[r²SCAN] Rb6HgS4 (P6_3mc), Al_Hg, 1 in 4 (remark: doubtful: the moment doesn't fit the electron count, so bands are partly filled on this k-mesh): total magnetization of the cell = 0.778 Bohr magnetons, largest atomic spin magnetic moment = 0.020 Bohr magnetons
[GGA-PBEsol] RbLiH2BrCl3 (P1): V/N = 23.4 Å^3/atom
[r²SCAN] wurtzite MgTe (P63mc), Ge substituting for Te, 1 in 18: total magnetization of the cell = 2 Bohr magnetons, largest atomic spin magnetic moment = 0.704 Bohr magnetons
[GW (G₀W₀@r2SCAN)] Ag2Ga2TeSe3 (Fmm2): theoretical Eg = 0.64 eV
[r²SCAN] Ba3Ru2NiO9 (P-3m1), Ir_Ru, 1 in 4 (remark: not the ground state; doubtful): substitution energy = 1.70 eV
[r²SCAN] In3Al2PSb4 (R3m), (11-20) surface, 6.6 Å film: theoretical Eg = 0.57 eV
[r²SCAN] WMoRuRh (Pmmm), neutral Mo_Rh, 32-atom cell: average outward breathing displacement of the defect's nearest neighbours = 0.025 angstrom, maximum host-atom displacement Δr_max = 0.047 angstrom
[rev-vdW-DF2] Sc3Rh2In3 (P-62m), Ag substituting for Rh, 1 in 6: D(E) averaged from about 0.4 eV below to about 0.4 eV above EF = 0.613 states/eV per atom
[SG4] CaAg2TeSe4 (Imma) (remark: doubtful: it includes the strain energy of another functional's geometry): formation energy per atom = -0.46 eV/atom
[HSE] Ca2Au6Sb, (10-10)-oriented slab, about 11 Å thick (on the ordered crystal's own axes), with Cu for the outermost Au: E_vac − EF = 3.39 eV
[r2SCAN+SOC] SrCa2YPd (P4/mmm), neutral V_Ca (site 2 of 2), 30-atom cell, from the pure elements (remark: doubtful: it includes the strain energy of another functional's geometry): formation enthalpy = 1.34 eV
[HSE] NbW3MoC5 (P3m1), neutral V_C (site 3 of 5), 40-atom cell: D(E) averaged from about 0.4 eV below to about 0.4 eV above EF = 0.223 states/eV per atom